CaNiRhGe$_2$ in I$\bar{4}$m2 by r2SCAN -> ⟨V$_{Bader}$⟩(Ca) 13.2 Å³, ⟨V$_{Bader}$⟩(Ni) 14.4 Å³, ⟨V$_{Bader}$⟩(Rh) 19.8 Å³, ⟨V$_{Bader}$⟩(Ge) 19.1 Å³
LaPdAl in Pnma by r2SCAN -> ratio of absorption cross-section to particle volume for a small sphere suspended in water at wavelengths of 400 to 700 nm 18 μm²/μm³, ratio of absorption cross-section to particle volume for a small sphere suspended in water at wavelengths of 700 to 1350 nm 4.4 μm²/μm³
C$_{12}$H$_{22}$Cl$_2$CoN$_2$O$_{12}$ in P$\bar{1}$ by r²SCAN+U+rVV10 shifted to the HSE06 gap -> threshold energy for direct absorption of 1 per micrometer 3.90 eV, calculated absorption threshold measured from the band-gap energy 0.02 eV, threshold energy for direct absorption of 10 per micrometer 4.76 eV, direct-transition absorption coefficient α(589 nm) 0.00 per μm, ideal solar cell efficiency for a 0.5 μm thick absorber with direct absorption only 0.1 %
USbS4 in P2/m by r²SCAN+rVV10 -> nearest-neighbour U–S distance 2.58 Å, nearest-neighbour Sb–S distance 2.72 Å
Y(OH)2Br in P21/m by r²SCAN+rVV10 -> nearest-neighbour O–H distance 0.97 Å, nearest-neighbour Y–O distance 2.32 Å, nearest-neighbour H–Br distance 2.59 Å
Cs$_3$(NH$_3$)$_4$F$_3$ in I$\bar{4}$3d by r2SCAN -> principal component of the electric field gradient at the fluorine site 0.68 ×10²¹ V/m², quadrupole asymmetry parameter for fluorine 0.00
hexagonal indium manganite in P6$_3$cm by r²SCAN+U -> elastic constant C$_{11}$ 244 GPa, elastic constant C$_{12}$ 157 GPa, elastic constant C$_{13}$ 136 GPa, elastic constant C$_{33}$ 321 GPa, elastic constant C$_{44}$ 98.8 GPa
SrCu$_2$AlSi in Imm2 by r2SCAN -> elastic constant C$_{44}$ 48.6 GPa, elastic constant C$_{55}$ 58.0 GPa, elastic constant C$_{66}$ 32.8 GPa
Ba$_6$Rh$_2$Ag in P$\bar{3}$1m by r2SCAN -> principal component of the electric field gradient at the barium site 5.12 ×10²¹ V/m², quadrupole asymmetry parameter for barium 0.95, size of the Ba NMR quadrupolar coupling C$_Q$ 29.2 MHz, highest zero-field quadrupole resonance frequency of the Ba nuclei 16.6 MHz, principal component of the electric field gradient at the rhodium site -1.60 ×10²¹ V/m², quadrupole asymmetry parameter for rhodium 0.00
FeOF in P21 by r²SCAN+U shifted to the HSE06 gap -> long-wavelength refractive index 2.00, optical permittivity ε$_{opt}$ 4.00, index of refraction n for 589 nm light 2.09, zero-frequency electronic birefringence Δn(0) 0.086, birefringence at a wavelength of 589 nm 0.093, Abbe number V$_d$ 14
Sc6CrTe2 in P-62m by r2SCAN -> ⟨V$_{Bader}$⟩(Sc) 15.0 Å³, ⟨V$_{Bader}$⟩(Cr) 37.9 Å³, ⟨V$_{Bader}$⟩(Te) 38.1 Å³
MgSnVCl$_6$ in P$\bar{3}$1c by r²SCAN+U -> average QTAIM charge of Mg 1.74 e, average QTAIM charge of Sn 1.40 e, average QTAIM charge of V 1.46 e, average QTAIM charge of Cl -0.77 e